Calculated properties

Q: What does PBEsol ΔSCF on r2SCAN+rVV10 geometries give for a C atom (bonded to 3 H and Si; one of 3 alike) of intact adsorbed SiMe3Cl on Mo(110) (clean surface) (coverage 0.89 per nm²) (remark: not checked against measurements; at best metastable, as a reacted form is lower)?
A: The BE(C 1s) + Φ(adsorbate-free surface) − BE(C 1s, C bonded to 3 H and Si in SiMe3Cl gas) is -1.06 eV.